DFT results

At the DFT-LDA level, a neutral Co monovacancy in Heusler Co2MnGa [Fm-3m, cubic] (32-site supercell) shows a density of states N(E) averaged over approximately E_F ± 0.4 eV of 0.869 states/eV per atom, an electron spin polarization in an energy window around E_F of 53.70 %, a total spin moment m_s of the cell of 30.37 Bohr magnetons and a largest on-site spin moment of 2.644 Bohr magnetons.

According to GGA-PBE, Pb at the Li position in ScLiSn [F-43m, cubic] (substitution level 1/8) has a density of states N(E) averaged over approximately E_F ± 0.4 eV of 0.367 states/eV per atom.

According to PBE+D3(BJ), a neutral Sn-on-Te antisite (site 2 of 2) in Sn2S2TeSe [P3m1] (36-atom cell) has a density of states N(E) averaged over approximately E_F ± 0.4 eV of 0.291 states/eV per atom.

According to GGA-PBEsol, Ru2Fe4Co5Ni [I4/mmm, tetragonal] has a density of states N(E) averaged over approximately E_F ± 0.4 eV of 1.272 states/eV per atom, an electron spin polarization in an energy window around E_F of -8.74 % and a largest on-site spin moment of 2.371 Bohr magnetons.

At the GGA-PBE level, F substituting for C in TaNb2CN2 [P3m1] (1 in 4) (remark: doubtful) shows a density of states N(E) averaged over approximately E_F ± 0.4 eV of 0.209 states/eV per atom.

At the GGA-PBE level, C15 CaAl2 [Fd-3m, cubic] shows a density of states N(E) averaged over approximately E_F ± 0.4 eV of 0.513 states/eV per atom.

According to GGA-PBEsol, VNbO4 [P-421m, tetragonal] has a density of states N(E) averaged over approximately E_F ± 0.4 eV of 0.380 states/eV per atom, an electron spin polarization in an energy window around E_F of 74.80 % and a largest on-site spin moment of 1.613 Bohr magnetons.

At the PW91 level, a neutral Ga monovacancy (site 1 of 5) in Ga5AlN4P2 [P3m1, trigonal] (36-site supercell) shows a density of states N(E) averaged over approximately E_F ± 0.4 eV of 0.093 states/eV per atom.

According to rev-vdW-DF2, Ag2Cr3Se5STe [P31m, trigonal] (remark: doubtful) has a density of states N(E) averaged over approximately E_F ± 0.4 eV of 0.534 states/eV per atom and an electron spin polarization in an energy window around E_F of 57.41 %.

At the GGA-PBEsol level, a neutral Pd-on-Si antisite (site 3 of 4) in Pt3PdSi4 [Pm] (32-atom cell) shows a density of states N(E) averaged over approximately E_F ± 0.4 eV of 0.216 states/eV per atom.

At the GGA-PBE level, NbWAlC [P63mc, hexagonal] shows a density of states N(E) averaged over approximately E_F ± 0.4 eV of 0.444 states/eV per atom.

At the r²SCAN level, NbMoS2Se2 [P-6m2, hexagonal] (remark: doubtful) shows a density of states N(E) averaged over approximately E_F ± 0.4 eV of 0.415 states/eV per atom.

According to GGA-PBEsol, HfZrCN [R-3m] has a density of states N(E) averaged over approximately E_F ± 0.4 eV of 0.234 states/eV per atom.

At the GGA-PBEsol level, a neutral W-on-Ti antisite (next to 4 Mo, 6 Si and 2 Ti) in Ti2WMoSi4 [Pmm2, orthorhombic] (32-site supercell) shows a density of states N(E) averaged over approximately E_F ± 0.4 eV of 0.451 states/eV per atom.

According to GFN1-xTB (tight binding), Si3C [P-4m2, tetragonal] ((001) biaxial strain, ε_∥ = +1.2%) has a density of states N(E) averaged over approximately E_F ± 0.4 eV of 0.179 states/eV per atom.

According to GGA-PBE, MnTe [P-3m1] (under -3% of biaxial strain in the (0001) plane) has a density of states N(E) averaged over approximately E_F ± 0.4 eV of 0.296 states/eV per atom and a largest on-site spin moment of 3.911 Bohr magnetons. In experiments on unstrained MnTe (NiAs type, P63/mmc), the ordered moment is 5 μB (for Mn).